At the DFT (r2SCAN) level, rhombohedral Ba$_{4}$ZrO$_{6}$ (R$\bar{3}$c) shows a highest principal lattice thermal conductivity (LTC) at room temperature from an r2SCAN phonon BTE calculation of 2.69 W/(m·K).
At the r²SCAN+rVV10 level, trigonal Li$_{3}$AgPb$_{2}$Te$_{4}$ (P3m1) shows a theoretical density of 6.29 g/cc, a decomposition energy ΔE$_{d}$ (compound minus competing phases) of 26 meV/atom and a cohesive energy of 3.14 eV/atom.
According to DFT (r2SCAN), a (112)-oriented surface of tetragonal ZnBeSi$_{2}$N$_{4}$ (I$\bar{4}$) (remark: may be polar) has a surface energy of 3.0 J m-2.
According to DFT (r2SCAN), a (110)-oriented surface of cubic TaNbRe$_{2}$ (Fm$\bar{3}$m) has a work function of 4.7 eV.
At the a thermal average over PBEsol's bands (fitted to HSE06's, with spin-orbit coupling) level, tetragonal Ba$_{2}$AgScO$_{4}$ (P4/mmm) shows an n-type conductivity effective mass from HSE06 bands of 1.338 m0.
According to DFT (r2SCAN), monoclinic PtSnO$_{4}$ (P2/c) has an E$_{form}$ of -1.2 eV/atom.
At the r²SCAN+rVV10 level, the (100) surface of BaTaO3 (Pm-3m) shows a work function of 2.0 eV.
At the Boltzmann equation in r²SCAN level, trigonal manganese(II) hexacyanoruthenate(II) (P$\bar{3}$1m) (remark: without scattering by spins) shows a r2SCAN Boltzmann-transport lattice thermal conductivity anisotropy (highest/lowest direction) at room temperature of 1.20, a 300 K lattice thermal conductivity (LTC) in the lowest-κ direction from r2SCAN Boltzmann transport calculations of 2.61 W/(m·K) and an average κ$_{L}$ (r2SCAN, 300 K) of 2.8 W/(m·K).
According to DFT (r2SCAN), orthorhombic AgCdZn$_{2}$ (Pmn2$_{1}$) has an E$_{form}$ of 0.0 eV/atom.
According to HSE06, intrinsic part, bands filled at 300 K, NiAs-type PtBi (P63/mmc) has a spin Hall conductivity (HSE06) of 380 ħ/e S/cm and a HSE06 intrinsic SHC for a spin current polarized along its flow direction of 281 ħ/e S/cm.
At the hybrid DFT (HSE06) level, orthorhombic Ta$_{2}$O$_{3}$Br$_{3}$ (Pmmm) shows a net spin moment of 0.0 μB/atom.
According to hybrid DFT (HSE06), tetragonal MgV$_{2}$O$_{4}$ (I4$_{1}$/a) (temperature: 600) has a four-phonon scattering fraction for heat-carrying phonons at 600 K (BTE, HSE06) of 6.6 % and a thermal-conductivity-weighted median phonon mean free path at 600 K from HSE06 BTE calculations of 46.3 nm.
At the DFT (r2SCAN) level, rhombohedral Mg$_{2}$Hf$_{3}$N$_{4}$ (R$\bar{3}$m) shows an E$_{form}$ of -1.5 eV/atom.
According to DFT (r2SCAN), hexagonal Cr2MoCN2 (P63/mmc) has a theoretical density of 7.01 g/cc, a decomposition energy ΔE$_{d}$ (compound minus competing phases) of 185 meV/atom and a cohesive energy of 5.41 eV/atom.
According to r²SCAN+rVV10, a (332)-oriented surface of cubic Na$_{2}$Sn$_{2}$S$_{3}$ (I2$_{1}$3) has a surface energy of 0.4 J m-2.
At the DFT (r2SCAN) level, orthorhombic EuNiIn$_{4}$ (Cmcm) shows a max. atomic moment of 6.85 μ_B, a magnetization of 0.00 T, an absolute spin polarisation at the Fermi level of 0.00 % and a lowest energy among non-FM spin configurations, referenced to FM of -15 meV per magnetic atom.
At the DFT (r2SCAN) level, the (112) surface of Mg6Ga2N (P4/mmm) shows a work function of 3.9 eV.
At the r²SCAN+rVV10 with the gap of HSE06, with independent particles level, monoclinic divanadium pentoxide (C2/m) shows an imaginary part of the film's refractive index at 248 nm of 0.64 and a film refractive index at 248 nm of 2.91.
According to a learned potential, on a structure that the potential relaxed and DFT didn't, hexagonal NbCu$_{3}$ (P6/mmm) has a V$_{MLIP}$ (MLIP-relaxed geometry, not DFT-relaxed) of 13.70 Å³ per atom, a MLIP formation energy (MLIP-relaxed structure, no DFT relaxation) of 0.257 eV/atom and an energy relative to competing phases from a machine-learning potential, on a geometry optimized with the potential but not with DFT of 257 meV/atom.
According to r²SCAN+rVV10, a (101)-oriented surface of tetragonal Ti$_{2}$Co$_{2}$SnTe (I$\bar{4}$2d) (no spin) has a surface energy of 2.2 J m-2.
According to DFT (r2SCAN), Nd2Cu3Zn3Ge3 (P-62m) has a theoretical density of 7.55 g/cc, a decomposition energy ΔE$_{d}$ (compound minus competing phases) of 88 meV/atom and an electronic DOS g(E$_{F}$) of 0.34 per eV per atom.
According to r²SCAN+rVV10, rhombohedral ZnIn$_{3}$AsSe$_{4}$ (R3m) has a net spin moment of 0.0 μB/atom.
At the DFT (r2SCAN) level, orthorhombic Cu$_{2}$SiTe$_{3}$ (Pnma) (temperature: 300) shows a highest principal lattice thermal conductivity (LTC) at room temperature from an r2SCAN phonon BTE calculation of 1.95 W/(m·K), an isotopically pure average lattice thermal conductivity at room temperature (r2SCAN, BTE) of 1.79 W/(m·K), a fractional four-phonon contribution to the inverse lifetime of heat-carrying phonons at room temperature from Boltzmann transport theory at the r2SCAN level of 11.3 %, a phonon MFP at 50% of cumulative κ$_{L}$ at room temperature from the Boltzmann transport equation with r2SCAN of 35.3 nm, an aa component of the lattice thermal conductivity tensor at room temperature (BTE with r2SCAN force constants) of 1.68 W/(m·K) and a b-axis lattice thermal conductivity at room temperature from the Boltzmann transport equation with r2SCAN of 1.65 W/(m·K).
At the r²SCAN+U level, monoclinic CaGdTiMoO$_{6}$ (P2$_{1}$) shows an E$_{form}$ of -3.2 eV/atom.
At the DFT (r2SCAN) level, cubic Cs$_{2}$Pb$_{2}$O$_{3}$ (I2$_{1}$3) (temperature: 300) shows a highest principal lattice thermal conductivity (LTC) at room temperature from an r2SCAN phonon BTE calculation of 0.79 W/(m·K), an isotopically pure average lattice thermal conductivity at room temperature (r2SCAN, BTE) of 0.80 W/(m·K), a fractional four-phonon contribution to the inverse lifetime of heat-carrying phonons at room temperature from Boltzmann transport theory at the r2SCAN level of 16.6 %, a phonon MFP at 50% of cumulative κ$_{L}$ at room temperature from the Boltzmann transport equation with r2SCAN of 20.0 nm, an aa component of the lattice thermal conductivity tensor at room temperature (BTE with r2SCAN force constants) of 0.79 W/(m·K) and a b-axis lattice thermal conductivity at room temperature from the Boltzmann transport equation with r2SCAN of 0.79 W/(m·K).
At the HSE06+D3 level, NaLiTe (P4/nmm) shows an E$_{form}$ of -1.1 eV/atom.
According to DFT (r2SCAN), tetragonal Ni$_{14}$GaAs (P4/mmm) has an E$_{form}$ of -0.1 eV/atom.
At the DFT (r2SCAN) level, orthorhombic Ba$_{2}$Ge (Pnma) shows a theoretical density of 4.92 g/cc, a decomposition energy ΔE$_{d}$ (compound minus competing phases) of -67 meV/atom and a cohesive energy of 3.29 eV/atom.
According to DFT (r2SCAN), a (001)-oriented surface of tetragonal Lu$_{2}$CN (P4/mmm) has a surface energy of 1.4 J m-2.
At the DFT (r2SCAN) level, Sc3Ni2Os4 (C2/m) shows a bulk modulus of 216 GPa.
At the DFT (r2SCAN) level, rhombohedral LiNi$_{12}$O$_{13}$ (R$\bar{3}$m) shows a max. atomic moment of 1.57 μ_B, a magnetization of 0.00 T, an absolute spin polarisation at the Fermi level of 0.00 % and a lowest energy among non-FM spin configurations, referenced to FM of -135 meV per magnetic atom.
At the DFT (r2SCAN) level, trigonal CaSc$_{4}$B$_{4}$ON$_{2}$ (P$\bar{3}$m1) shows a bulk modulus of 173 GPa.